Calculated properties

According to HSE06, iron at an interstitial site next to indium on a lattice site in diamond cubic elemental silicon (charge +1, spin 2, about Cs symmetry, nucleus: Si with 4 Si at 2.36 to 2.41 Å and 1 Fe at 2.83 Å, 2.83 Å from the atom with the most spin) (remark: the isotropic part lacks core polarization) has a Si-29 contact hyperfine constant of -5.72 MHz and an anisotropic part b of the silicon-29 hyperfine interaction (where A∥ = a + 2b) of 0.59 MHz.